[r2SCAN+U] Ac1 As1 Mn1 O6 (space group P312, trigonal): sizes of spin moments (with spin-orbit coupling, Mn) = 2.61 μB
[r2SCAN+rVV10] Pa3 Rb4 Se8 U1 (space group R-3m, rhombohedral): sizes of spin moments (with spin-orbit coupling, Pa) = 1.26 μB, sizes of spin moments (with spin-orbit coupling, U) = 2.52 μB
[r2SCAN] Cr1 Mo6 W5 (space group Immm, orthorhombic): sizes of spin moments (with spin-orbit coupling, Mo) = 0.19 μB, sizes of spin moments (with spin-orbit coupling, Cr) = 1.14 μB, net spin moment (with spin-orbit coupling) = 0.29 μB per formula unit
[r2SCAN+rVV10] Na2 Pu1 Se6 U2 (space group C2/m, monoclinic): sizes of spin moments (with spin-orbit coupling, U) = 2.21 μB, sizes of spin moments (with spin-orbit coupling, Pu) = 4.66 μB, net spin moment (with spin-orbit coupling) = 9.63 μB per formula unit
[r2SCAN+rVV10] La4Bi2Sb (space group I-42d): sizes of spin moments (with spin-orbit coupling, La) = 0.22 μB, net spin moment (with spin-orbit coupling) = 2.14 μB per formula unit
[r2SCAN] Ga1 Ge1 Ir2 Mn2 Ti2 (space group P-4m2, tetragonal): sizes of spin moments (with spin-orbit coupling, Mn) = 3.56 μB
[r2SCAN+U] CsPu2Cl11 (space group Ibam): sizes of spin moments (with spin-orbit coupling, Pu) = 3.05 μB
[r2SCAN+U] Bi1 Mg30 O32 V1 (space group P4/mmm, tetragonal): sizes of spin moments (with spin-orbit coupling, V) = 2.23 μB
[r2SCAN+U] Zn2MnPuO6 (space group C2/c): sizes of spin moments (with spin-orbit coupling, Mn) = 3.34 μB, sizes of spin moments (with spin-orbit coupling, Pu) = 2.67 μB
[r2SCAN] Mn2Te3 (space group P63/mcm): sizes of spin moments (with spin-orbit coupling, Mn) = 4.13 μB, net spin moment (with spin-orbit coupling) = 8.06 μB per formula unit
[r2SCAN+rVV10] Br5 Cl1 Cs2 Np1 (space group I4mm, tetragonal): sizes of spin moments (with spin-orbit coupling, Np) = 2.74 μB
[r2SCAN] Fe5 Ir1 (space group Cmmm, orthorhombic): sizes of spin moments (with spin-orbit coupling, Fe) = 2.93 μB, sizes of spin moments (with spin-orbit coupling, Ir) = 0.73 μB, net spin moment (with spin-orbit coupling) = 14.77 μB per formula unit